Simulation summary

| Formula | Symmetry | Case | Theory | Remark | E_vac − E_F [eV] |
|---|---|---|---|---|---|
| MoNbSe₃Te | Pmn2₁, no. 31 | two-dimensional (2D) nanosheet, 2L | HISS | doubtful | 5.86 |
| ZrSe3 | - | Sb substituting for Se (3-fold site) in a sheet, 4.17% Sb | PBEsol | doubtful: the cells may differ in a second way, such as a distortion that only some of them made, so their differences needn't come from the stated change | 4.83 |
| CoGeMgRu (110) | F4̄3m, no. 216 | 10.4 Å thick layer | r2SCAN | - | 4.25 |
| MnRuCoGa | F-43m | (110) surface, 6.1 Å film | HSE06 | - | 4.33 |